Simulation summary

At the HSE06@PBE level, a sheet of Sb2SeTe2 (+0.5% biaxial strain in its plane) (remark: doubtful) shows an ionization potential (IP) of 5.22 eV.
At the DFT (r2SCAN) level, monoclinic B₃P₂As in Cm, No. 8 (remark: doubtful) shows an electron effective mass m* of 0.34 mₑ.
At the DFT (PBE) level, trigonal GaBP₂ in P3m1, No. 156 (+2% uniaxial strain along [0001]) shows an energy difference ΔE with respect to the unstrained lattice of 5.375 meV atom⁻¹ and an axial stress under uniaxial loading (tensile positive) of 5.343 GPa.
According to DFT (PBEsol), trigonal HgCd₅S₂Se₄ in P3m1, No. 156 has a formation energy per atom of -0.51 eV/atom.
According to PET-OMAD-S (machine-learned potential), orthorhombic SnNiCu₂ in Amm2, No. 38 (+0.75% uniaxial strain along [100]) has an energy difference ΔE with respect to the unstrained lattice of 0.358 meV atom⁻¹ and an axial stress under uniaxial loading (tensile positive) of 1.133 GPa.
At the DFT (PBE) level, rhombohedral Al₄Ni₃ in R-3m, No. 166 shows a calculated band gap of 0.00 eV.
At the DFT (PBEsol) level, orthorhombic Sn₄ZnCdO₁₀ in Amm2, No. 38 (+1% biaxial strain in the (010) plane) shows an atomic volume of 13.8 Å³ per atom.
At the PET-OMat-S (machine-learned potential) level, rhombohedral PdCo₃Si₄ in R3, No. 146 shows a second-order elastic constant C44 of 77.16 GPa.
According to DFT (PBE), monoclinic MnO in C2/m, No. 12 has a volumetric mass density of 5.563 g/cc, an average nearest-neighbor distance ⟨d_NN⟩ of 1.987 Å, a lattice parameter along the a axis of 9.478 Å, a unit cell dimension b of 3.979 Å, a cell length c of 5.956 Å and an interaxial angle β in the conventional cell of 109.5 °. In experiments on MnO (manganosite, Fm-3m), the density is 5.365 g/cm³ (from cell volume).
According to DFT (PBE), a 2D sheet of TaMoS₂Te₂ has a DOS near E_F (about ±0.2 eV) of 0.605 states/eV per atom.
At the DFT-LDA level, tetragonal ScCuO₂ in P4/mmm, No. 123 (remark: doubtful: it includes the strain energy of another functional's geometry) shows a formation energy per atom of -2.22 eV/atom.
According to DFT-LDA, hexagonal GaInO₂ in P6₃/mmc, No. 194 (remark: doubtful: it includes the strain energy of another functional's geometry) has an energy per atom referenced to the R3m structure of -247.6 meV atom⁻¹.